| Crystal | Symmetry | System | Functional | Remark | Formation energy E_f [eV] |
|---|---|---|---|---|---|
| AuInSn | Cm, #8 | neutral native Sn interstitial, supercell size: 36 atoms, reference: pure elements | HSE06 hybrid DFT | doubtful: it includes the strain energy of another functional's geometry | 1.76 |
| Sc4Rh2PtGa | R-3m | neutral Ga vacancy, 32-atom cell, from the pure elements | DFT-LDA | doubtful: it includes the strain energy of another functional's geometry | 1.73 |
| GeSi15 | Pmm2, #25 | neutral Si monovacancy (site 4 of 11), Si-rich limit, 32-atom supercell | DFT-LDA | doubtful: it includes the strain energy of another functional's geometry | 3.27 |
| Zn4SSe3 | Cm, #8 | neutral Se monovacancy (site 2 of 3), supercell size: 32 atoms, reference: pure elements | r2SCAN+rVV10 | - | 3.75 |
| Sc2GaAlN4 | C2/m, #12 | neutral N monovacancy (next to 2 Al, 1 Ga and 3 Sc), supercell size: 32 atoms, reference: pure elements | HSE06 hybrid DFT | doubtful: it includes the strain energy of another functional's geometry | 4.16 |
| CsNa2P | Pmmn, #59 | neutral H interstitial defect, supercell size: 32 atoms, reference: pure elements | BEEF-vdW | - | 0.37 |
| RbYIn2I6 | R3 | neutral I vacancy (2-fold site), 30-atom cell, from the pure elements | DFT (PBEsol) | - | 2.93 |
| Ta2Mo | I4/mmm, #139 | neutral Mo monovacancy, Ta-rich limit, 27-atom supercell | PET-OMat-S (machine-learned potential) | - | 2.45 |
| RuRh2Pt | I-4m2, #119 | neutral Pt on the Ru site, supercell size: 32 atoms, reference: pure elements | HSE06 hybrid DFT | doubtful: it includes the strain energy of another functional's geometry | -0.33 |
| CuZnF5 | C2/c | neutral F vacancy (site 3 of 3), 28-atom cell, from the pure elements | WC | not the ground state; doubtful: it includes the strain energy of another functional's geometry | 1.22 |
| PbZrO3 | P21/c | neutral O vacancy (next to 3 Zr), 40-atom cell, from the pure elements | MS-B86bl | doubtful: it includes the strain energy of another functional's geometry | 5.76 |
| Y2Cr2CSi2 | C2/m, #12 | neutral Si monovacancy, supercell size: 28 atoms, reference: pure elements | DFT (PBEsol) | - | 3.45 |